Calculated properties

crystal & system & method & remark & result \\
\hline
non-crystalline In-Zn oxide of metal composition In:Zn = 1:1 & O atom (bonded to 2 In and 2 Zn; to 1 In and 2 Zn without the defect; 3.32 Å from the defect) at interstitial H (charge -1; as a hydroxyl; nearest metals Zn at 2.4 Å, Zn at 2.5 Å, Zn at 2.8 Å, Zn at 2.8 Å and Zn at 2.8 Å) & HSE06 on r²SCAN geometries & such values missed their lab check; a learned potential made the glass; it may ionize in a larger cell; metals trap two of the electrons, and in HSE06 such forms are almost never as stable as charge +1; the sign means little, as η is near 1 & ¹⁷O NMR quadrupolar coupling parameter C_Q -2.56 MHz \\
gas-phase formation of MoO₂(CH₃O)₂ and HCl from MoO₂(CH₃O)Cl and CH₃OH by protonolysis & - & PBE0-D3(BJ)//ωB97X-D3(BJ) & the same calculation in ωB97M-V missed its lab check on transition metals' reaction enthalpies & 298 K reaction enthalpy 18.7 kJ/mol \\
GaN & Li–Ca complex (Liᵢ–Ca_Ga), charge +1, spin 1/2, about Cs symmetry, nucleus: Li with 3 N at 1.95 to 2.01 Å, 5 Ga at 2.34 to 2.47 Å and 1 Ca at 2.47 Å, part of the defect, 4.57 Å from the atom with the most spin & r²SCAN on HSE06 geometries & - & contact hyperfine coupling to the lithium-7 nucleus -0.47 MHz; dipolar HFCC A_dip of ⁷Li (A∥ = A_iso + 2A_dip) 0.31 MHz; ⁷Li quadrupolar coupling constant CQ -0.17 MHz; site spin magnetisation (Voronoi-cell integration) -0.001 electrons \\
monoclinic ZrO₂ & substitutional Tc impurity at the Zr site (Tc_Zr), spin-polarized, total moment 1 μB at charge state -2 and 2 μB at charge state -3 & DD-r²SCAN & the spin is unsure; a lower electronic state was found; one charge is never the lowest (negative U); such values missed their lab check & E(q = -2, Req of q = -3) − E(q = -2, Req of q = -2) 1.84 eV \\
bare InAs(110) surface & band of the symmetric C-H stretch of CH3 bonded to Si (3 modes per cell) at the reacting site after the step SiMe3(NMe2) → SiMe3* + NMe2*, computational cell 1.6 nm² in area & PBEsol & not checked against measurements; the product may have lower forms & IR band intensity per simulation cell (electric field along the surface normal) 2.5 km/mol \\
non-crystalline Ga-Zn oxide of metal composition Ga:Zn = 2:1 & Ga atom (bonded to 4 O; to 5 O without the defect; 2.38 Å from the defect) at an O vacancy (charge 0; the missing O was bonded to 2 Ga and 1 Zn; nearest metals Ga at 1.7 Å, Zn at 1.7 Å, Ga at 2.4 Å, Ga at 3.2 Å and Ga at 3.5 Å) & LAK on r²SCAN geometries & such values missed their lab check; a learned potential made the glass & ⁷¹Ga quadrupolar coupling constant C_Q -15.4 MHz \\
the gas-phase protolysis Sn(CH3)2F2 + HF → Sn(CH3)F3 + CH4 & - & PBE0-D3(BJ)//ωB97X-D3(BJ) & - & 298 K reaction enthalpy -56.5 kJ/mol \\
a-In–Ga–Zn–O with cation ratio In:Ga:Zn = 2:1:3 & Zn atom (bonded to 4 O; 2.68 Å from the defect) at interstitial H (charge -1; as H on metal; nearest metals Zn at 1.7 Å, Zn at 1.7 Å, Zn at 2.5 Å, Zn at 2.7 Å and In at 3.0 Å) & r2SCAN & such values missed their lab check; a learned potential made the glass; usually not the lowest form at this charge; includes a lasting rearrangement of the glass & electric quadrupole interaction constant C_Q(⁶⁷Zn) 15.7 MHz; asymmetry parameter η of the electric field gradient tensor 0.58 \\